1. monoclinic YNiO3: r2SCAN+U shear modulus μ 88 GPa, E 229 GPa
2. orthorhombic YRuSi (Pnma): r²SCAN shear modulus μ 56 GPa, E 149 GPa
3. trirutile Ta2VO6: GGA-PBEsol shear modulus μ 93 GPa, E 243 GPa
4. Cu2InAlS4 (I-4): r2SCAN+rVV10 shear modulus μ 31 GPa, E 83 GPa
5. hexagonal Ru3Os (P6_3/mmc): r²SCAN shear modulus μ 228 GPa, E 564 GPa
6. Ca3Pd7B2 (R-3m): r²SCAN shear modulus μ 48 GPa, E 126 GPa
7. wolframite-type MgWO4: r²SCAN shear modulus μ 67 GPa, E 175 GPa
8. hexagonal CrTa3S6 (P6_322): r²SCAN shear modulus μ 74 GPa, E 175 GPa
9. monoclinic MgNiSi2O6 (C2/c): r2SCAN+U shear modulus μ 64 GPa, E 165 GPa
10. orthorhombic Ti4AlN2 (Cmcm): r²SCAN shear modulus μ 119 GPa, E 294 GPa
11. tetragonal La5Sb4S (I4/m): r2SCAN+rVV10 shear modulus μ 35 GPa, E 89 GPa
12. LiCu2PS4 (I-42m): r²SCAN shear modulus μ 29 GPa, E 77 GPa
13. beta-NaFeO2-type MgSnN2: r²SCAN shear modulus μ 67 GPa, E 171 GPa
14. orthorhombic Hf3SbN (Cmcm): r²SCAN shear modulus μ 78 GPa, E 201 GPa
15. orthorhombic SrPd (Cmcm): GGA-PBEsol shear modulus μ 21 GPa, E 54 GPa
16. cubic Zr2MoPd (Fm-3m): r²SCAN shear modulus μ 64 GPa, E 170 GPa
17. orthorhombic HfTi2Tc (Immm): r²SCAN shear modulus μ 74 GPa, E 190 GPa
18. trigonal Mg3In2S6 (P-3m1): r²SCAN shear modulus μ 18 GPa, E 46 GPa
19. trigonal RuRh (P-3m1): r²SCAN shear modulus μ 144 GPa, E 372 GPa
20. tetragonal Ag2BeSnS4 (I-42m): r2SCAN+rVV10 shear modulus μ 21 GPa, E 57 GPa
21. monoclinic Sb2F7 (P2_1/m): r²SCAN shear modulus μ 10 GPa, E 26 GPa
22. monoclinic ScSbTe3 (P2_1/m): r2SCAN+rVV10 shear modulus μ 15 GPa, E 38 GPa
23. monoclinic Rb2CeMnO4 (P2/m): r2SCAN+U shear modulus μ 36 GPa, E 94 GPa
24. rhombohedral KScSe2 (R-3m): r²SCAN shear modulus μ 29 GPa, E 71 GPa
25. ZrGeSi (Cmcm): r²SCAN shear modulus μ 90 GPa, E 218 GPa
26. CsAgO (I4/mmm): r²SCAN shear modulus μ 9 GPa, E 25 GPa
27. BaMnCuAs2 (P4/nmm): r²SCAN shear modulus μ 30 GPa, E 76 GPa
28. HfTiCN (R3m): r²SCAN shear modulus μ 195 GPa, E 470 GPa
29. rhombohedral NaLuS2 (R-3m): r2SCAN+rVV10 shear modulus μ 38 GPa, E 94 GPa
30. tetragonal BaCo2Si2 (I4/mmm): r²SCAN shear modulus μ 53 GPa, E 130 GPa
31. tetragonal FeIn8Ga7Sb16 (I-42m): r2SCAN+rVV10 shear modulus μ 25 GPa, E 65 GPa
32. orthorhombic VNiB (Pnma): GGA-PBEsol shear modulus μ 178 GPa, E 441 GPa